First-principles data

1. Zn₃Sb₂ (Pn-3m): r²SCAN (remark: doubtful) electronic density of states near the Fermi level (within about 0.2 eV) 0.189 states/eV per atom